Simulation summary

When the Cl_O defect in a-In-Ga-O (In/Ga = 1/2) (at the oxygen site whose three bonds to gallium measured 1.87, 1.88 and 2.04 Å before defect formation) is calculated with DD-PBE0 (remark: a learned potential made the glass; not checked against measurements; one site in one model), the trap depth E$_{c}$ − E$_{t}$ (+/-) is -0.34 eV.

We ran r²SCAN+rVV10 on the band of the Si-H stretch of SiH bonded to three Si (2 modes per cell) at the reacting site after the step SiH3CH3(g) → SiH2CH3* + H* (at two bonded surface atoms (bare Si and bare Si)) on otherwise H-terminated Si(110) (A$_{cell}$ = 1.3 nm²) (remark: not checked against measurements; this method's intensities are noisy on Si and Ge, and weak ones by twofold or more; the product may have lower forms) and found that its surface-normal component of the infrared intensity per cell is 17 km/mol.